DFT results

We ran LAK on r2SCAN geometries on a Zn atom (bonded to 4 O at 1.95 to 2.01 Å) in low-density amorphous structure of InGaZnO4 at 4.75 grams per cubic centimetre (pristine, quenched model 6) (remark: such values missed their lab check; a learned potential made the glass) and found that its C_Q(⁶⁷Zn) is 31.9 MHz.